DFT results

r2SCAN meta-GGA predicts that Sn4AuRh3La2 (space group P-4m2, tetragonal) has a width of hyperbolic range of 0.00 eV and a mean interband ε2 from 800 to 2500 nm of 31. r2SCAN meta-GGA predicts that La2Rh3Ga2 (space group Cmcm) has a width of hyperbolic range of 0.00 eV and a mean interband ε2 from 800 to 2500 nm of 39. r2SCAN meta-GGA predicts that SrPdGa (space group P21/c) has a width of hyperbolic range of 0.00 eV and a mean interband ε2 from 800 to 2500 nm of 38. r2SCAN meta-GGA predicts that GaCu8Ge2 (space group Immm, orthorhombic) has a width of hyperbolic range of 0.00 eV and a mean interband ε2 from 800 to 2500 nm of 45. r2SCAN meta-GGA gives Pt2HfSc2 (space group P4/mbm, tetragonal) a width of hyperbolic range of 0.00 eV and a mean interband ε2 from 800 to 2500 nm of 44. r2SCAN meta-GGA gives InAgSr (space group Pnma, orthorhombic) a width of hyperbolic range of 0.00 eV and a mean interband ε2 from 800 to 2500 nm of 35. r2SCAN meta-GGA predicts that Ir3Nd (space group R-3m, rhombohedral) has a width of hyperbolic range of 0.00 eV and a mean interband ε2 from 800 to 2500 nm of 58. r2SCAN meta-GGA gives PdNbTi (space group P-3m1, trigonal) a width of hyperbolic range of 0.00 eV and a mean interband ε2 from 800 to 2500 nm of 59.